Computed values

When orthorhombic ZrGe2SiO8 (Imm2) is calculated with SevenNet-l3i5+D3(BJ) (machine-learned potential), the ΔE vs. Cmm2 order is -0.788 meV per atom.
We ran GGA-PBEsol on monoclinic Nb4CN3 (Cm) (remark: doubtful: it includes the strain energy of another functional's geometry) and found that its ΔE vs. Cmm2 order is -1.001 meV per atom.